According to DFT (r2SCAN), tetragonal In5 Mg1 Ni1 [#123] has a magnitude of the Ni quadrupole coupling constant of 1.60 MHz and a frequency of the uppermost Ni NQR line of 0.801 MHz. According to r2SCAN+rVV10, C17H10BrNO3 [P-1] has a magnitude of the Br quadrupole coupling constant of 556 MHz and a frequency of the uppermost Br NQR line of 279 MHz. According to DFT (r2SCAN), monoclinic C2 N1 O1 Ti4 [#10] has a magnitude of the N quadrupole coupling constant of 0.164 MHz and a frequency of the uppermost N NQR line of 0.151 MHz. At the r2SCAN+rVV10 level, RbKB2Br8 [R-3] shows a magnitude of the K quadrupole coupling constant of 0.286 MHz, a frequency of the uppermost K NQR line of 0.143 MHz, an EFG V$_{zz}$ (B) of -0.157 ×10²¹ V/m², a B quadrupolar asymmetry parameter η$_{Q}$ of 0.00, a magnitude of the B quadrupole coupling constant of 0.154 MHz and a frequency of the uppermost B NQR line of 0.077 MHz.